Relaxed structures from a DFT study of interstitial Li at the In core of the 90° Shockley partial in InP (F-43m)

They can include metastable forms and reference structures, such as a clean host or a free molecule. Learned potentials proposed many of the starting structures, and made any amorphous part.

The defect in the dipole's cell (In288LiP288, charge +2, net moment 1 μB), relaxed in r2SCAN:
577
Lattice="20.4103 -20.5032 0.021 22.9027 20.5032 -0.0398 0 0 16.707" pbc="T T T"
P 11.417 -10.672 0.021
P 21.14 -7.265 0.006
P 28.303 -7.26 0.004
In 8.944 -6.395 0.015
In 16.344 -6.419 0.006
In 23.549 -6.399 0.003
In 30.703 -6.427 0.025
P 16.502 -3.861 0.022
P 30.782 -3.862 0.011
P 37.694 -3.928 -0.001
P 8.825 -3.833 0.005
P 23.696 -3.839 0
In 18.948 -2.993 0.007
In 26.104 -2.959 -0.007
P 19.331 -0.452 0.011
P 36.879 2.935 -0.008
P 22.064 2.988 -0.005
In 17.389 3.914 0.002
In 24.486 3.865 -0.01
P 24.595 6.419 -0.004
P 31.883 6.358 0.038
P 17.442 6.451 0.007
In 34.306 7.244 -0.009
In 19.836 7.287 -0.002
In 27.017 7.261 0
P 12.65 9.802 -0.014
P 19.841 9.835 0.005
P 27.05 9.822 -0.006
In 15.045 10.636 0.033
In 22.237 10.693 -0.009
In 29.469 10.671 0.007
P 22.182 13.25 -0.016
P 29.435 13.237 -0.018
In 17.393 14.029 -0.003
In 24.584 14.099 -0.024
In 19.639 17.493 -0.033
P 3.531 -0.45 0.051
In 31.867 3.778 0.112
P 15.006 13.181 0.09
In 33.186 -3.085 0.29
In 14.599 0.627 0.26
P 33.935 -0.614 0.902
In 12.036 0.624 1.412
P 36.008 -0.628 1.741
In 12.668 -6.313 2.046
P 12.742 -3.722 1.954
P 30.049 -0.497 2.007
In 25.382 0.447 1.992
In 40.85 0.448 2.037
P 11.433 3.057 1.983
In 6.764 3.888 2.009
In 13.794 3.97 2.044
In 9.064 7.295 2.029
In 23.225 17.509 2.046
P 22.849 20.056 2.043
P 17.627 -17.507 2.087
In 20.035 -16.648 2.091
P 19.913 -14.096 2.091
P 27.091 -14.071 2.067
In 15.028 -13.27 2.096
In 22.316 -13.239 2.088
P 15.036 -10.688 2.093
P 22.287 -10.684 2.088
P 29.449 -10.673 2.079
In 31.86 -9.892 2.089
In 10.213 -9.781 2.115
In 17.465 -9.835 2.097
In 24.684 -9.819 2.089
P 31.845 -7.357 2.095
P 17.522 -7.267 2.108
P 24.722 -7.266 2.088
P 10.23 -7.189 2.1
In 19.949 -6.411 2.096
In 27.121 -6.419 2.088
P 27.227 -3.862 2.079
P 5.215 -3.827 2.099
P 20.105 -3.849 2.106
In 36.515 -3.141 2.103
In 22.53 -2.969 2.085
In 29.624 -3.038 2.095
In 7.633 -2.949 2.137
In 15.274 -2.946 2.072
P 22.936 -0.427 2.061
In 4.78 0.433 2.1
In 18.263 0.434 2.137
P 4.404 2.976 2.063
P 18.499 2.985 2.092
P 25.704 2.993 2.065
In 35.544 3.717 2.078
In 28.162 3.822 2.074
In 20.899 3.857 2.09
P 35.507 6.315 2.067
P 21.001 6.411 2.089
P 28.24 6.389 2.082
P 13.843 6.493 2.081
In 30.675 7.231 2.132
In 16.252 7.276 2.096
In 23.404 7.279 2.086
P 16.247 9.816 2.117
P 23.434 9.838 2.083
P 30.704 9.814 2.095
In 18.639 10.667 2.095
In 25.844 10.692 2.081
P 18.586 13.218 2.095
P 25.808 13.254 2.069
In 20.972 14.086 2.076
In 28.223 14.112 2.073
P 20.839 16.642 2.056
In 34.226 -6.535 2.224
P 15.877 -0.453 2.174
P 7.262 -0.396 2.185
P 33.033 2.883 2.25
P 34.166 -3.998 2.412
In 32.352 0.415 2.651
P 12.176 -0.399 3.848
In 28.827 0.428 4.038
In 37.085 0.427 3.99
In 11.6 -2.905 4.105
P 26.441 -0.438 4.131
P 39.567 -0.438 4.053
In 1.148 0.434 4.143
P 14.906 2.983 4.122
P 36.85 2.97 4.147
P 7.917 3.122 4.139
In 39.288 3.838 4.127
In 10.307 3.962 4.088
P 10.264 6.491 4.118
P 24.44 16.647 4.139
In 19.639 17.526 4.132
P 21.237 -17.52 4.175
In 23.63 -16.654 4.172
P 16.275 -14.105 4.178
P 23.509 -14.104 4.175
In 18.695 -13.251 4.177
In 25.9 -13.247 4.166
P 11.42 -10.687 4.194
P 18.678 -10.691 4.179
P 25.856 -10.699 4.173
In 28.25 -9.865 4.171
In 13.833 -9.78 4.174
In 21.091 -9.834 4.176
P 21.142 -7.275 4.178
P 28.249 -7.327 4.177
P 13.862 -7.19 4.158
In 30.661 -6.589 4.189
In 16.314 -6.377 4.188
In 23.547 -6.403 4.174
In 9.021 -6.277 4.192
P 30.641 -4.067 4.168
P 37.705 -3.902 4.204
P 16.431 -3.81 4.196
P 23.689 -3.848 4.171
P 9.05 -3.665 4.189
In 3.938 -3 4.179
In 18.903 -2.972 4.184
In 26.094 -2.984 4.164
P 3.566 -0.451 4.156
P 19.354 -0.439 4.247
In 14.633 0.427 4.213
In 21.79 0.438 4.182
P 29.355 2.946 4.184
P 22.083 2.987 4.17
In 17.309 3.838 4.17
In 24.503 3.857 4.157
P 31.878 6.348 4.243
P 17.404 6.393 4.184
P 24.612 6.418 4.166
In 34.308 7.227 4.163
In 12.661 7.306 4.171
In 19.803 7.253 4.176
In 27.032 7.275 4.167
P 12.643 9.838 4.177
P 19.827 9.807 4.179
P 27.075 9.845 4.164
In 15.054 10.623 4.214
In 22.223 10.677 4.171
In 29.497 10.717 4.174
P 22.175 13.235 4.163
P 29.501 13.301 4.156
In 17.395 14.047 4.189
In 24.576 14.09 4.156
In 8.267 0.617 4.312
In 31.849 3.768 4.333
P 15.027 13.159 4.266
In 32.927 -3.122 4.491
P 32.251 -0.634 5.129
In 10.967 0.628 5.817
P 30.171 -0.631 5.95
P 36.123 -0.501 6.135
In 40.822 0.434 6.14
In 29.584 -3.124 6.241
In 25.358 0.461 6.249
P 4.398 2.988 6.244
P 11.426 3.088 6.194
In 13.845 3.882 6.236
In 28.128 3.853 6.245
P 13.834 6.428 6.246
In 9.07 7.286 6.222
P 25.803 13.242 6.242
In 20.973 14.094 6.248
In 28.217 14.095 6.24
P 20.836 16.653 6.223
In 23.222 17.52 6.223
P 22.858 20.071 6.179
P 17.604 -17.517 6.257
In 20.02 -16.662 6.259
P 19.903 -14.106 6.266
P 27.089 -14.061 6.266
In 15.071 -13.227 6.268
In 22.308 -13.249 6.263
P 15.053 -10.659 6.258
P 22.278 -10.693 6.266
P 29.452 -10.675 6.261
In 31.855 -9.868 6.291
In 10.215 -9.784 6.281
In 17.48 -9.821 6.265
In 24.675 -9.828 6.257
P 17.532 -7.26 6.26
P 24.708 -7.276 6.264
P 31.845 -7.331 6.301
P 10.23 -7.193 6.278
In 19.957 -6.409 6.264
In 27.109 -6.446 6.266
In 12.666 -6.315 6.265
P 20.106 -3.853 6.259
P 27.191 -3.894 6.264
P 5.207 -3.847 6.259
P 12.736 -3.72 6.267
In 7.625 -2.968 6.258
In 22.531 -2.978 6.26
In 36.507 -3.048 6.276
In 15.246 -2.921 6.302
P 7.072 -0.447 6.298
P 22.949 -0.44 6.265
In 4.664 0.44 6.259
In 18.101 0.437 6.306
P 18.477 2.978 6.259
P 25.687 3.004 6.256
In 20.889 3.843 6.252
In 35.638 3.841 6.278
In 6.762 3.901 6.262
P 20.997 6.402 6.261
P 28.23 6.412 6.263
P 35.556 6.401 6.253
In 16.235 7.257 6.275
In 23.403 7.268 6.253
In 30.662 7.258 6.307
P 16.242 9.801 6.3
P 23.433 9.828 6.256
P 30.699 9.833 6.27
In 18.637 10.652 6.267
In 25.844 10.679 6.252
P 18.594 13.202 6.267
In 34.237 -6.525 6.37
P 15.622 -0.377 6.41
P 33.218 2.939 6.432
P 34.191 -3.982 6.487
In 33.844 0.464 6.823
P 10.548 -0.46 8.1
In 29.128 0.436 8.193
In 37.363 0.403 8.166
P 21.223 -17.523 8.347
In 23.613 -16.653 8.35
P 23.512 -14.098 8.349
In 25.89 -13.193 8.338
P 25.874 -10.648 8.346
In 28.276 -9.81 8.344
P 13.893 -7.232 8.33
In 16.336 -6.405 8.35
P 16.484 -3.847 8.344
In 26.103 -2.958 8.345
In 11.274 -2.944 8.262
P 19.351 -0.452 8.339
P 39.751 -0.454 8.273
P 26.638 -0.431 8.264
In 1.124 0.428 8.331
In 21.762 0.443 8.328
P 36.88 2.935 8.345
P 7.933 3.003 8.331
P 22.069 2.989 8.344
P 29.39 2.976 8.312
P 15.005 3.11 8.347
In 10.287 3.926 8.312
In 24.488 3.866 8.341
In 39.293 3.852 8.321
P 24.597 6.42 8.348
P 10.257 6.461 8.309
In 34.306 7.243 8.346
In 12.66 7.267 8.335
P 12.65 9.802 8.343
P 27.051 9.824 8.347
In 22.238 10.695 8.345
P 29.438 13.24 8.338
P 22.184 13.252 8.338
In 24.587 14.102 8.331
P 24.457 16.661 8.311
In 19.639 17.494 8.319
P 16.28 -14.092 8.36
In 18.7 -13.242 8.357
P 11.417 -10.674 8.376
P 18.677 -10.681 8.356
In 13.841 -9.807 8.353
In 21.091 -9.826 8.355
P 21.14 -7.265 8.357
P 28.304 -7.259 8.355
In 8.949 -6.391 8.369
In 23.549 -6.4 8.354
In 30.704 -6.426 8.378
P 30.783 -3.861 8.365
P 37.694 -3.927 8.352
P 8.855 -3.829 8.369
P 23.697 -3.839 8.35
In 3.963 -2.988 8.355
In 18.933 -2.988 8.351
P 3.566 -0.442 8.375
In 8.175 0.447 8.407
In 17.385 3.911 8.353
P 17.442 6.449 8.361
P 31.882 6.357 8.392
In 19.836 7.288 8.351
In 27.019 7.262 8.353
P 19.842 9.836 8.358
In 15.045 10.636 8.388
In 29.47 10.674 8.36
P 15.007 13.181 8.443
In 17.393 14.029 8.35
In 31.866 3.777 8.467
In 33.186 -3.084 8.644
In 14.571 0.6 8.561
P 33.935 -0.614 9.256
In 12.086 0.617 9.829
P 36.009 -0.628 10.094
P 12.756 -3.726 10.288
In 25.383 0.447 10.346
P 17.627 -17.508 10.437
In 20.036 -16.649 10.44
P 19.915 -14.096 10.442
P 27.077 -14.042 10.415
In 22.318 -13.24 10.439
P 15.036 -10.686 10.448
P 22.287 -10.685 10.44
P 29.447 -10.662 10.431
In 31.86 -9.889 10.445
In 17.466 -9.834 10.446
In 24.685 -9.819 10.44
P 31.846 -7.354 10.449
P 17.522 -7.266 10.448
P 24.722 -7.265 10.44
In 19.949 -6.41 10.446
In 27.12 -6.418 10.439
In 12.67 -6.314 10.386
P 27.227 -3.861 10.431
P 20.105 -3.847 10.447
In 22.531 -2.968 10.434
In 29.623 -3.037 10.449
In 15.284 -2.943 10.411
P 30.049 -0.496 10.362
P 22.936 -0.426 10.414
In 40.857 0.448 10.382
P 4.381 2.98 10.416
P 11.424 3.043 10.387
P 18.51 2.986 10.439
P 25.705 2.993 10.417
In 35.545 3.717 10.432
In 28.162 3.823 10.427
In 6.727 3.924 10.381
In 20.906 3.86 10.438
In 13.784 3.961 10.403
P 35.508 6.315 10.422
P 21.005 6.414 10.441
P 28.241 6.39 10.435
P 13.843 6.486 10.44
In 9.056 7.307 10.382
In 16.251 7.274 10.449
In 23.407 7.281 10.439
P 23.435 9.839 10.436
P 30.705 9.816 10.448
In 18.638 10.667 10.448
In 25.846 10.693 10.435
P 18.586 13.218 10.448
P 25.809 13.255 10.424
In 20.972 14.087 10.429
In 28.223 14.114 10.428
P 20.839 16.643 10.409
In 23.224 17.51 10.398
P 22.858 20.059 10.379
In 15.029 -13.269 10.451
In 10.213 -9.778 10.468
P 10.232 -7.186 10.455
P 5.217 -3.826 10.456
In 36.515 -3.14 10.456
In 7.634 -2.936 10.485
P 15.921 -0.458 10.469
In 4.751 0.437 10.468
In 18.295 0.434 10.461
In 30.675 7.233 10.485
P 16.246 9.815 10.471
In 34.226 -6.534 10.578
P 7.2 -0.396 10.576
P 33.034 2.884 10.604
P 34.167 -3.997 10.765
In 32.352 0.416 11.006
P 12.326 -0.426 12.258
In 37.089 0.427 12.342
In 11.61 -2.916 12.425
P 39.573 -0.436 12.401
In 28.826 0.428 12.393
P 21.224 -17.52 12.53
In 23.616 -16.654 12.532
P 16.278 -14.105 12.532
P 23.505 -14.103 12.53
In 18.698 -13.251 12.53
In 25.894 -13.239 12.525
P 11.421 -10.684 12.548
P 18.679 -10.69 12.53
P 25.853 -10.692 12.528
In 28.247 -9.859 12.524
In 13.833 -9.775 12.528
In 21.093 -9.834 12.529
P 21.142 -7.274 12.53
P 28.248 -7.322 12.53
P 13.864 -7.181 12.509
In 30.661 -6.587 12.542
In 16.323 -6.391 12.535
In 23.548 -6.404 12.527
In 9.024 -6.259 12.542
P 30.641 -4.065 12.521
P 16.457 -3.824 12.525
P 23.687 -3.847 12.523
P 9.053 -3.644 12.545
In 3.93 -2.997 12.532
In 18.924 -2.972 12.532
In 26.093 -2.984 12.518
P 3.532 -0.452 12.516
P 26.438 -0.437 12.487
In 1.126 0.434 12.497
In 14.757 0.435 12.519
In 21.793 0.44 12.536
P 29.355 2.947 12.538
P 14.93 2.991 12.474
P 22.085 2.989 12.522
P 36.852 2.97 12.501
P 7.86 3.139 12.484
In 17.325 3.848 12.515
In 39.291 3.838 12.48
In 24.506 3.858 12.511
In 10.25 3.984 12.464
P 17.41 6.399 12.536
P 24.614 6.419 12.52
P 10.253 6.511 12.47
In 34.309 7.229 12.516
In 12.656 7.304 12.526
In 19.809 7.256 12.528
In 27.035 7.277 12.52
P 12.643 9.837 12.531
P 19.828 9.809 12.532
P 27.078 9.846 12.518
In 22.224 10.678 12.525
In 29.5 10.721 12.527
P 22.173 13.234 12.516
P 29.506 13.306 12.51
In 17.396 14.047 12.542
In 24.573 14.089 12.509
P 24.434 16.645 12.492
In 19.639 17.527 12.485
P 37.705 -3.901 12.557
P 19.352 -0.436 12.596
P 31.879 6.349 12.596
In 15.053 10.623 12.567
P 15.028 13.159 12.62
In 8.243 0.618 12.688
In 31.85 3.769 12.687
In 32.927 -3.121 12.845
P 32.251 -0.633 13.483
In 10.716 0.69 13.894
P 30.172 -0.63 14.304
P 36.126 -0.5 14.488
In 40.817 0.433 14.497
P 11.424 3.068 14.521
P 22.85 20.07 14.541
P 17.601 -17.518 14.613
In 20.017 -16.661 14.618
P 19.903 -14.105 14.622
P 27.08 -14.055 14.627
In 15.072 -13.226 14.621
In 22.309 -13.25 14.621
P 15.053 -10.656 14.612
P 22.278 -10.692 14.622
P 29.448 -10.665 14.615
In 31.854 -9.866 14.643
In 10.219 -9.777 14.634
In 17.483 -9.824 14.618
In 24.676 -9.829 14.617
P 17.535 -7.262 14.614
P 24.708 -7.276 14.62
P 10.234 -7.179 14.63
In 19.96 -6.41 14.618
In 27.109 -6.446 14.622
In 12.677 -6.319 14.624
P 5.196 -3.855 14.609
P 20.11 -3.852 14.615
P 27.19 -3.894 14.618
P 12.751 -3.691 14.634
In 29.584 -3.124 14.595
In 22.536 -2.977 14.615
In 36.508 -3.048 14.629
In 7.598 -2.935 14.602
P 6.974 -0.445 14.646
P 22.941 -0.437 14.625
In 4.604 0.431 14.638
In 25.354 0.461 14.605
P 4.376 2.985 14.604
P 18.478 2.983 14.612
P 25.686 3.004 14.611
In 20.894 3.843 14.606
In 35.639 3.841 14.631
In 6.738 3.905 14.606
In 13.823 3.868 14.575
In 28.128 3.854 14.6
P 13.837 6.418 14.595
P 20.998 6.401 14.614
P 28.232 6.414 14.617
P 35.558 6.402 14.606
In 9.059 7.299 14.573
In 16.233 7.255 14.626
In 23.404 7.266 14.606
P 23.432 9.825 14.61
P 30.702 9.838 14.623
In 18.636 10.651 14.62
In 25.843 10.676 14.605
P 18.593 13.201 14.62
P 25.8 13.237 14.595
In 20.971 14.093 14.601
In 28.212 14.092 14.59
P 20.832 16.652 14.577
In 23.218 17.519 14.577
P 31.845 -7.33 14.654
In 34.237 -6.524 14.723
In 15.331 -2.985 14.653
In 18.13 0.443 14.668
In 30.664 7.261 14.66
P 16.241 9.8 14.653
P 34.191 -3.982 14.84
Li 12.955 -0.97 14.793
P 15.624 -0.404 14.782
P 33.219 2.94 14.785
In 33.846 0.464 15.175
P 10.623 -0.458 16.296
In 29.128 0.436 16.547
In 37.362 0.403 16.522
P 39.75 -0.454 16.632
P 26.638 -0.431 16.618
In 10.283 3.934 16.613
P 21.221 -17.522 16.708
In 23.612 -16.653 16.71
P 16.28 -14.092 16.714
P 23.512 -14.098 16.71
In 18.7 -13.242 16.713
In 25.893 -13.2 16.704
P 18.677 -10.68 16.713
P 25.875 -10.653 16.707
In 13.841 -9.806 16.707
In 21.091 -9.826 16.71
In 28.276 -9.812 16.703
P 13.895 -7.225 16.693
In 3.957 -2.989 16.704
In 11.231 -2.963 16.662
In 1.101 0.428 16.703
In 8.212 0.413 16.676
In 21.752 0.443 16.691
P 7.943 2.98 16.654
P 29.39 2.977 16.666
P 15.007 3.12 16.69
In 39.291 3.852 16.676
P 10.255 6.467 16.652
In 12.66 7.266 16.678
P 24.452 16.656 16.664
